{"compound": "intermetallic CoIr5", "space_group": "C2/m", "method": "r²SCAN", "E_form [eV atom⁻¹]": 0.02}
{"compound": "Pr2(C2O4)3·6H2O", "space_group": "P-1", "method": "r2SCAN+rVV10", "E_form [eV atom⁻¹]": -1.53}
{"compound": "intermetallic MgNi2Sn4", "space_group": "R-3m", "method": "r²SCAN", "E_form [eV atom⁻¹]": -0.17}
{"compound": "cesium manganese indium iodide (CsMnInI4)", "space_group": "P21/m", "method": "r2SCAN+U+rVV10", "E_form [eV atom⁻¹]": -1.00}
{"compound": "BaPbTeSe", "space_group": "P4/mmm", "method": "r2SCAN+rVV10", "E_form [eV atom⁻¹]": -1.38}
{"compound": "intermetallic CoNi9Rh2", "space_group": "P4/mmm", "method": "r²SCAN", "E_form [eV atom⁻¹]": 0.01}
{"compound": "Gd4SiS3", "space_group": "I4/mmm", "method": "r²SCAN", "E_form [eV atom⁻¹]": -1.96}
{"compound": "C5H4BrCl2CuN", "space_group": "C2/c", "method": "r2SCAN+rVV10", "E_form [eV atom⁻¹]": -0.16}